{"compound": "Mn2HfWO8(010) surface", "space_group": "No. 65", "system": "thickness t = 7.0 Å", "method": "HSE06", "remark": "not the ground state", "maximum local spin moment [μB]": 3.505}
{"compound": "InAl4As2Sb3(010) surface", "space_group": "No. 8", "system": "thickness t = 4.3 Å", "method": "rMS-RPBEl", "electron affinity χ [eV]": 3.49}
{"compound": "K2PtCl6-type Rb2TiCl6", "method": "DD-r2SCANH", "calculated electronic band gap [eV]": 5.17}
{"compound": "Ti2Ir9Ni", "space_group": "P4/mmm", "system": "neutral Ir-on-Ti antisite, 48-atom cell", "method": "r2SCAN", "mean outward NN displacement Δr around the defect [Å]": -0.013, "maximum host-atom displacement Δr_max [Å]": 0.034}